Q: What does r2SCAN+rVV10 give for the reaction CH3* + H* → CH4(g) (recombinative desorption) at two bonded surface atoms (Ga-CH3 and As-H) on otherwise uncovered (110) surface of Al0.5Ga0.5As (1.36 nm² surface cell) (remark: one random arrangement of the alloy)?
A: The ZPE correction to E_a is -0.07 eV and the zero-point energy correction to the reaction energy to the separated products is 0.03 eV.

Task: estimate the r2SCAN+rVV10 result for the etch step (*Si)3SiF + H2O(g) + H2O(g) → (*Si)3Si(OH) + HF(g) + H2O(g) (H2O replacing F, with a second H2O as the proton's relay) on Si(111) covered by 1 ML F (one per top Si atom) (1.15 nm² surface cell).
Answer: zero-point correction to the activation barrier from the adsorbed state -0.06 eV, ZPVE correction to the saddle-point energy relative to isolated reactants 0.15 eV, ZPE correction to ΔE_coads of both molecules before reaction 0.21 eV and zero-point energy correction to the reaction energy, from separated reactants to separated products -0.02 eV

Q: What does r2SCAN+rVV10 give for the reaction Hf-O-H* + SiH3(NiPr2) → Hf-O-SiH3* + HNiPr2 (next cycle's ligand exchange; following O-H* + HfCl4 → O-HfCl3* + HCl and then O-HfCl3* + H2O → O-HfCl2(OH)* + HCl and then O-HfCl2(OH)* + H2O → O-HfCl(OH)2* + HCl and then O-HfCl(OH)2* + H2O → O-Hf(OH)3* + HCl; the grafted Hf is bonded to one O and one OH of the surface) on low-cristobalite SiO2(101) with 4.9 single silanol groups per square nanometre (1.63 nm² surface cell)?
A: The zero-point energy correction to the activation energy from the adsorbed state is -0.07 eV, the ΔE_ZPE of the TS with respect to the separated reactants is -0.06 eV, the change in the pre-reaction adsorption energy on including ZPE is 0.01 eV and the zero-point energy correction to the reaction energy from the separated reactants to the separated products is 0.03 eV.

Q: What does r2SCAN+rVV10 give for the reaction GeH4(g) → GeH3* + H* (dissociative adsorption; GeH3 goes to the Ge atom and H to the Si atom) at the two atoms of one dimer (bare Si and bare Ge) on H-terminated Si(001)-(2×1) except at the reaction site (2.36 nm² surface cell)?
A: The zero-point energy correction to the activation energy from the adsorbed state is -0.03 eV, the ΔE_ZPE of the TS with respect to the separated reactants is 0.00 eV, the change in the pre-reaction adsorption energy on including ZPE is 0.03 eV and the ZPE(product) − ZPE(separated reactants) is 0.05 eV.

Task: estimate the r2SCAN+rVV10 result for the etch step *CuI + *I → CuI2(g) (the Cu is an adatom, and takes I from the terrace) on Cu(100) with a terrace I coverage of 3.9 nm⁻² (1.01 nm² surface cell).
Answer: ZPVE correction to the reaction barrier 0.00 eV

Task: estimate the r2SCAN+rVV10 result for the etch step (*N)SiF3 + HF(g) + NH3(g) → *NH + NH3(g) + SiF4(g) (HF breaking the last Si-N back bond, with NH3 as the proton's relay; once the site has reacted with 2 HF) on amorphous Si3N4 surface bearing 4.3 fluorine atoms and 4.3 NH groups per square nanometer (Si site, reactant r(Si-F) = 1.57, 1.58, 1.58 Å and r(Si-N) = 1.67 Å, rupture of the 1.67 Å bond, A_cell = 1.16 nm²) (remark: one patch of a glass that a learned potential made; one site of one small amorphous model; the surface is metastable, as it has a lower form).
Answer: ZPE correction to the activation energy from the adsorbed state -0.01 eV, ΔE_ZPE of the transition state vs. separated reactants 0.12 eV and vibrational zero-point term in the energy of co-adsorption of both unreacted molecules 0.14 eV

Task: estimate the r2SCAN+rVV10 result for the reaction O-Hf(NEtMe)3* + O3 → O-Hf(NEtMe)2(NMeCHMe-OOOH)* (oxidant's insertion; following O-H* + Hf(NEtMe)4 → O-Hf(NEtMe)3* + HNEtMe; the grafted Hf is bonded to two O of the surface) on hydroxylated monoclinic HfO2(-111) with 2.3 terminal and 2.3 bridging OH/nm² (1.31 nm² surface cell).
Answer: zero-point correction to the activation barrier (from an intermediate) -0.01 eV, ΔE_ZPE of the TS with respect to the separated reactants -0.02 eV and ZPE(product) − ZPE(separated reactants) 0.12 eV

Task: estimate the r2SCAN+rVV10 result for the reaction Mg(C5H5)2(g) + H* → MgC5H5* + C5H6(g) (exchange with a surface group; the molecule's C atom bonds to the surface group's H atom, and the rest of the molecule stays on the surface) at a surface N atom on H-precovered In0.25Ga0.75N(000-1) (75% H coverage of the top-layer atoms, lateral cell area 1.11 nm²) (remark: one random arrangement of the alloy).
Answer: zero-point energy correction to the activation energy from the adsorbed state -0.16 eV, ΔE_ZPE of the TS with respect to the separated reactants -0.16 eV, change in the pre-reaction adsorption energy on including ZPE 0.00 eV and zero-point energy correction to the reaction energy from the separated reactants to the separated products -0.06 eV